First-principles data

[r2SCAN+D4] CS2O3F2 (10-11) surface in #152: specific surface energy = 0.14 J/m²
[r2SCAN0] Mg2BaP2 in #164: ΔHf = -1.18 eV atom⁻¹
[DFT (r2SCAN)] WCr2Ba3O9 in #194: cell volume per atom = 13.2 Å³ per atom
[DFT (r2SCAN)] TiPrN2 in #59 (remark: 4f moments left out): net magnetic moment μ = 0.00 Bohr magnetons per atom
[derived from the RPA on the spins' coupling (on r2SCAN+U's orbitals)] CoH6C4O6 in P21/c (remark: too small to rank the orders): ΔE_RPA = E(FM) − E(lowest antiparallel order) = 4.7 meV per magnetic atom
[r2SCAN+U] DyCrO3 in Pnma: bulk modulus B0 = 211 GPa
[DFT (r2SCAN)] Mn3N in P6322, (10-11) surface: specific surface energy = 1.65 J/m²
[r2SCAN+DMFT at 600 K] Ta4N5 in I4/m: proportion of states on the magnetic ions at the poorer edge of the DMFT band gap, defined as 0 if the gap is absent or set by a broad band = 0.00 %
[DFT (r2SCAN)] TaGa3Pb3Si2O14 in #150: cell volume per atom = 13.5 Å³ per atom
[DFT (r2SCAN)] CaSeO4 in #62: bulk modulus B0 = 40 GPa
[DFT (r2SCAN)] Cu2B2Se3S (30-1) surface in #5: specific surface energy = 0.40 J/m²
[HSEsol] popovite (Cu5O10As2): cell volume per atom = 11.3 Å³ per atom
[DFT (r2SCAN)] half-Heusler CdLiAs: rigidity modulus = 34 GPa, Young's modulus = 84 GPa
[hybrid DFT (HSE06)] Mg4ZnO5 in I4/m: cell volume per atom = 9.4 Å³ per atom
[DFT (r2SCAN)] Fe2HgO4 (111) surface in #227: specific surface energy = 1.12 J/m²
[DFT (r2SCAN)] Mo3ZrN4 in #221: cell volume per atom = 10.8 Å³ per atom
[DFT (r2SCAN)] BiCaLi in #62: calculated density = 5.45 g/cc, energy above the convex hull of competing phases = -80 meV atom⁻¹, energy of cohesion = 2.95 eV atom⁻¹
[DFT (r2SCAN)] Co3Mn4 (3-2-12) surface in #148: work function = 4.51 eV
[an independent-particle absorption spectrum (r2SCAN+U, shifted to HSE06's gap)] Ca2VO3 in P-3m1, gap: HSE06, wavelength: 589, thickness: 500: computed optical absorption edge minus bandgap = 0.30 eV, refractive index n (λ = 589 nm) = 2.09, Δn at 589 nm = 0.081
[AFQMC on cohesion (with the RPA's size correction)] ZnSr2TeO6 in #12: cohesive energy from auxiliary-field quantum Monte Carlo = 4.61 eV atom⁻¹, fraction of the cohesive energy due to electron correlation = 44.1 %
[r2SCAN, at 300 K with vibrations] L12 Ni3Ge in Pm-3m: V(300 K) from r2SCAN with phonon contributions = 11.16 Å³ per atom
[DFT (r2SCAN)] LaPd2Sb2 in P4/nmm, (102) surface: specific surface energy = 0.86 J/m²
[HSEsol] CaSb2Te4 in #166: cell volume per atom = 31.9 Å³ per atom
[r2SCAN+U] MgV4O10 in Amm2: cell volume per atom = 13.5 Å³ per atom
[r2SCAN+U] VTaO4 in #109: calculated density = 7.38 g/cc, energy above the convex hull of competing phases = -46 meV atom⁻¹
[DFT (r2SCAN)] Bi2NiHf6 in #189: rigidity modulus = 66 GPa, Young's modulus = 167 GPa
[DFT (r2SCAN)] IrCa2N2 in #139: ΔHf = -0.81 eV atom⁻¹
[DFT (r2SCAN)] Li4ScF7 in P-1: net magnetic moment μ = 0.00 Bohr magnetons per atom
[diffusion Monte Carlo on cohesion (with LDA's fixed nodes, against r2SCAN+rVV10)] Ba2Se3 in C2/m: DMC correction to the cohesive energy = -0.23 eV atom⁻¹
[DFT (r2SCAN)] NiFe4 in #87: ΔHf = -0.05 eV atom⁻¹
[DFT (r2SCAN)] ZrCu4Se4 (105) surface in #121: specific surface energy = 0.54 J/m²
[DFT (r2SCAN)] Co2KSe2 in #139: ΔHf = -0.60 eV atom⁻¹